DFT results

formula, space group, case, theory, result
CdIn2NpCl8, P2/m, -, r2SCAN+U, energy above the convex hull 142 meV/atom; crystal density 3.73 g cm⁻³
Sr2GeSb2, No. 14, 121Sb Mössbauer parameters, r2SCAN+rVV10, site-averaged isomer shift δ_IS (rel. to InSb) 0.51 mm/s
yttrium platinum bismuth phosphide (YPt7Bi2P2), No. 139, -, r²SCAN, CIE L* 82; CIE a* -1; CIELAB yellow-blue coordinate b* 0.00; chroma (C*_ab) 1
zinc diselenite (ZnSe2O5), No. 60, -, r2SCAN shifted to the HSE06 gap, "photon energy at which the direct absorption coefficient reaches 1 μm⁻¹ 4.72 eV; theoretical energy difference ΔE (absorption onset minus band gap) 0.31 eV; photon energy at which the direct absorption coefficient reaches 10 μm⁻¹ 4.96 eV; α at 589 nm (direct transitions only) 0.00 per μm; ideal solar cell efficiency η (thickness L = 0.5 μm, direct absorption) 0.0 %"